clean W(110), tris(tert-butoxy)(hydroxy)silane adsorbed, 1.13 nm² cell, gas at 10 Pa by transition-state theory on optB88-vdW//r2SCAN+rVV10 (remark: not checked against measurements; crowded by its periodic images; the adsorbed molecule has a nearly broken bond) -> log10 of the equilibrium fractional coverage by the intact molecule at 250 °C, ignoring reactions -1.0
amorphous SiO2 with 1.4 free OH per nm², etch step (*O)2SiF2 + Cl2(g) → (*O)SiClF2 + *OCl (Cl2 breaking the Si-O back bond; once the site has reacted with 1 HF), at the Si that starts bonded to F at 1.58, F at 1.58, O at 1.59 and O at 1.60 Å, whose 1.59 Å bond breaks, 1.45 nm² cell by HSE06-D3(BJ)//r2SCAN+rVV10 with a ωB97M-V cluster correction (remark: r2SCAN+rVV10 missed its lab check on barriers; a lower path may exist; one patch of a glass that a learned potential made; one site of one small amorphous model; the surface is metastable, as it has a lower form) -> activation energy Ea with respect to the adsorbed reactant state 3.65 eV, relative TS energy (separated reactants = 0) 3.26 eV, reverse barrier height 2.05 eV, overall activation barrier ΔE‡ (largest uphill difference between any state and a subsequent one) 3.65 eV
In-Zn-O in the amorphous phase (In:Zn at. ratio 2:1), In atom (bonded to 6 O at 2.11 to 2.55 Å), defect-free, quenched sample 2 by r²SCAN (remark: such values missed their lab check, which had only other elements; a learned potential made the glass; the sign means little, as η is near 1) -> ¹¹⁵In C_Q 206 MHz, asymmetry parameter η of the electric field gradient tensor 0.92
gas-phase reaction MoCl5 + SiF(OSiH3)3 → MoCl4F + SiCl(OSiH3)3, second reactant: a molecular model of a fluoride; surface modeled: silica by ωB97M-V//ωB97X-D3(BJ) -> κ_Eck at 100 °C for the highest-lying TS 1, κ_Eck at 200 °C for the highest-lying TS 1, κ_Eck at 300 °C for the highest-lying TS 1, κ_Eck at 400 °C for the highest-lying TS 1
GeLuPd2 (No. 62), r2SCAN structure, axes c < b < a by HSE06 + Boltzmann transport with a constant mean free path (remark: the same calculation in r2SCAN missed its lab check) -> ordinary RH at 295 K (H ∥ a, low-field limit, negative if electron-like) -1.33 ×10⁻¹⁰ m³/C, normal Hall coefficient at 295 K (low field along b, negative for n-type conduction) -3.26 ×10⁻¹⁰ m³/C, 295 K low-field ordinary Hall coefficient (B along c, electrons negative, holes positive) -13.1 ×10⁻¹⁰ m³/C, low-field ordinary Hall constant at 295 K, averaged over field directions (positive if hole-like) -5.89 ×10⁻¹⁰ m³/C
SiGe (F-43m) with In replacing 3.7% of the Si atoms (8.7×10²⁰ cm⁻³), ordered alloy, periodic array of neutral dopants, at the undoped r2SCAN lattice, no spin-orbit coupling by TASK on r2SCAN geometries (remark: not checked against measurements) -> Fermi level position below the valence band maximum of the undoped host at the same hole concentration with a jellium background 0.364 eV
pair of neutral Li and W atoms in vacuum, lowest electronic state found, classical scattering by the repulsive part of the potential, by centre-of-mass energy by scalar-relativistic r2SCAN (remark: not checked against measurements) -> transport cross-section σtr at E = 100 eV 2.10 Å², transport cross-section σtr at E = 300 eV 1.14 Å², transport cross-section σtr at E = 1000 eV 0.516 Å², transport cross-section σtr at E = 3000 eV 0.218 Å²
gas-phase dissociative electron attachment e⁻ + PCl2(NHMe) → PCl(NHMe) + Cl⁻ by B2GP-PLYP-D3(BJ)//ωB97X-D3(BJ) (remark: not checked against measurements) -> Eth (thermochemical, 0 K) -0.07 eV
thermal atomic layer deposition of WSi2 from WOCl4 followed by SiH3Cl on the Si-terminated (112) surface of tetragonal WSi2, doses: 10 Pa for 2 s then 100 Pa for 10 s, with 5 s purges by a mean-field microkinetic model on RPBE//rev-vdW-DF2 (worse than guessing on published processes) (remark: this model missed its lab check; some by-products' volatility is assumed; saturation is unsure, as dense layers rebuild the surface; no growth of WSi2, with solid SiO2 favoured; that may be false, as this functional puts deposition too far uphill; not yet steady) -> net growth per cycle (GPC) of Si at 300 °C 0.059 atoms/nm², net growth per cycle (GPC) of W at 300 °C 0.026 atoms/nm²
gas-phase reaction e + CaCl → Ca⁺ + Cl + 2e by PBE0-D3(BJ)//ωB97X-D3(BJ) (remark: not checked against measurements) -> Eth (thermochemical, 0 K) 10.31 eV
pair of neutral Co and I atoms in vacuum, lowest electronic state found, head-on collision, by centre-of-mass energy by scalar-relativistic LDA (remark: not checked against measurements) -> turning-point distance for a collision energy of 1000 eV 0.622 Å, turning-point distance for a collision energy of 3000 eV 0.4487 Å
the gas-phase reaction Ga(iPr)3 + HF → Ga(iPr)2F + C3H8 by transition-state theory on ωB97M-V//PBE0-D3(BJ) (remark: not checked against measurements; the barrier from the reactants' complex may be much higher) -> log10 of the effective first-order rate constant in s⁻¹ for 100 Pa of coreactant at 200 °C 1.7, log10 of the effective first-order rate constant in s⁻¹ for 100 Pa of coreactant at 300 °C 1.9, log10 of the effective first-order rate constant in s⁻¹ for 100 Pa of coreactant at 400 °C 2.1